We ran r2SCAN0 on MgCd₂STe₂ in C2, #5 (remark: doubtful) and found that its average volume per atom is 27.4 Å^3/atom.

When MnBi₂O₆ in P3̄1m, #162 is calculated with DFT-PBEsol (remark: not the ground state), the density of states N(E) averaged over approximately EF ± 0.4 eV is 0.431 states/eV per atom, the degree of spin polarisation around EF is 20.07 %, the shear modulus (VRH average) is 57.47 GPa, the E_Hill is 154.0 GPa, the elastic modulus C11 is 250.6 GPa and the elastic modulus C12 is 157.9 GPa.

When W3Pt6CoCu2 in Cmmm is calculated with DFT-PBEsol, the bulk modulus is 262 GPa.

We ran DFT-r2SCAN on FeSbO4 in Cmmm and found that its calculated band gap is 0.57 eV.

When LaHg3Al in I4mm is calculated with MACE-MPA-0 (machine-learned potential), the elastic modulus C44 is 23.99 GPa, the ν_VRH is 0.376, the vL (polycrystal) is 2.836 km s⁻¹, the polycrystalline transverse sound velocity is 1.263 km s⁻¹ and the Debye temperature ΘD from the average sound velocity is 145.8 K.

We ran HSE12 on Pb2SSe in P-4m2 and found that its average volume per atom is 38.0 Å^3/atom.

When Y2ScAlO6 in C2/m is calculated with DFT-PBEsol, the me* is 0.92 mₑ.

We ran DFT-HSE06 on InGa₅Sb₆ in Pmm2, #25 and found that its calculated minimum direct energy gap is 0.589 eV.